Simulation summary

[r2SCAN+rVV10] In₂S₅Si (P2₁/c): volume = 23.9 Å³ per atom
[DFT-r2SCAN] BaF₈W (P2₁/c): volume = 15.1 Å³ per atom
[DFT-r2SCAN] O₄SSr₂W (P1̄): volume = 18.4 Å³ per atom
[r2SCAN+U] Ru2WO6 (P42/mnm): volume = 10.8 Å³ per atom